Q: What does r²SCAN give for monoclinic AlRh2Y2 (#15)?
A: The average Bader volume per Y atom is 16.0 Å³, the average Bader volume per Rh atom is 27.9 Å³ and the average Bader volume per Al atom is 13.0 Å³.

Task: estimate the r²SCAN result for Ba2LaCo2TaO8 (P2/m).
Answer: antiferromagnetic ordering temperature 151 K, mean-field estimate of the ordering temperature 238 K, Curie–Weiss temperature -256 K, width of the magnon spectrum 47 meV, maximum magnon velocity v_max 19 km s⁻¹ and minimum magnon velocity v_min 11 km s⁻¹

Task: estimate the r²SCAN result for orthorhombic Pt4Pd (#71).
Answer: L* (CIELAB colour) 90, CIELAB a* (+ red, − green) 0.00, color parameter b* 4 and chroma (C*_ab) 4

Task: estimate the r²SCAN result for rhombohedral PdCuLa2O6 (#148).
Answer: volume magnetization μ_0M 0.096 T and spin polarization of the density of states at the Fermi level -100 %